{"formula": "K2CdSb(SH)S3", "sg": "No. 2", "case": "(0 1 1) surface, SH-terminated, with K beneath", "xc": "r2SCAN+rVV10", "specific surface energy [J/m^2]": 0.3}
{"formula": "TiO2", "sg": "No. 141", "case": "titanium-vacancy-assisted migration of titanium-site zirconium, anatase, q = -4", "xc": "DFT-r2SCAN", "remark": "The r2SCAN search in 96 sites also met a path whose top is at only about 2.0 eV", "energy barrier for three-dimensional migration [eV]": 2.53, "highest transition-state energy among solute hops [eV]": 2.53}
{"formula": "Mg2PN3", "sg": "No. 36", "case": "lithium substitutional on magnesium", "xc": "DD-RSH-CAM", "remark": "further charges may be stable", "transition level ε(-1/0) measured from the VBM [eV]": 1.00, "transition level ε(-1/0) measured down from the CBM [eV]": 5.02}
{"formula": "Ba3SrZn2W2O12", "sg": "R3m", "case": "La on Ba's site, site 3a at 0 0 0.5", "xc": "DD-RSH-CAM", "remark": "further charges may be stable", "transition level ε(0/+1) measured from the VBM [eV]": 4.54, "transition level ε(0/+1) measured down from the CBM [eV]": 1.02}